DFT results

DFT-PBEsol gives orthorhombic PdAuBi8 in No. 21 (same cell size and shape as PdAuSn8) a calculated energy gap of 0.00 eV.
PET-OMAD-S+D3(BJ) (machine-learned potential) predicts that orthorhombic ZrTiN2I2 in No. 25 (under uniaxial strain of -1.6% in the [100] direction) has a V/N of 20.6 Å³ per atom.
PET-OMAD-S+D3(BJ) (machine-learned potential) gives tetragonal InHF2 in No. 123 ((001) plane strained biaxially by -1.6%) a strain energy per atom of 7.062 meV/atom and a direction-averaged in-plane stress σip (positive for tension) of -4.548 GPa.
HSEsol gives monoclinic HfZrSi2O8 in No. 8 a calculated minimum direct band gap of 6.108 eV.